Re5 cluster on Rh(111), prior to any reaction with the substrate by DFT (PBEsol) (remark: the same calculation in r2SCAN+rVV10 missed its lab check) => energy difference between heaped or upright and flat-lying structures (former minus latter) 0.32 eV
a-In–Ga–Zn–O with cation ratio In:Ga:Zn = 5:1:3, O atom (bonded to 2 In and 1 Zn; 2.90 Å from the defect) at an O vacancy (charge 0; the missing O was bonded to 3 In and 1 Zn; nearest metals Zn at 1.7 Å, In at 2.0 Å, In at 2.2 Å, In at 2.8 Å and Zn at 3.0 Å) by r2SCAN meta-GGA (remark: not checked against measurements; a learned potential made the glass; it may ionize in a larger cell; with the core hole its sign may differ) => initial-state contribution to the O 1s binding energy shift from the average over O atoms in the defect-free film -0.20 eV, ΔEB(O 1s, initial state) with respect to the same site in the defect-free cell 0.10 eV
nitrided SiO2 film on the polar 4H-SiC surfaces, Si atom (bonded to 1 H at 1.51 Å, 3 O at 1.66 to 1.76 Å and 1 N at 1.92 Å; bonded to the added H; 2.0 Å into the amorphous SiO2 from the interface at the Si face (0001) of 4H-SiC) at interstitial H (charge -1; 3.1 Å into the amorphous SiO2 from the interface at the Si face (0001) of 4H-SiC) in a stack by PBEsol ΔSCF on HSE06 geometries (remark: atoms' shifts narrowly missed their lab check; one small model of the interface; the frozen core made Si's shifts 12% too large in test molecules; includes this model's interface dipole) => Si 2p BE shift (reference: mean peak position inside defect-free 4H-SiC) 0.35 eV, silicon 2p chemical shift excluding final-state screening, referred to the average photoemission line inside the defect-free SiC (4H polytype) -0.51 eV, final-state term of ΔBE(Si 2p) vs. avg. BE inside defect-free 4H-SiC 0.86 eV
the reaction TaI5* → TaI4* + I* on Si-terminated TaSi2(10-12) precovered with 6.5 CH3 per nm², 1.53 nm² cell by r²SCAN+rVV10//rev-vdW-DF2 (remark: the same calculation in rev-vdW-DF2 missed its lab check on clean surfaces' barriers; the surface itself rearranges; an adsorbed state may be short-lived) => activation energy from the adsorbed reactant 0.20 eV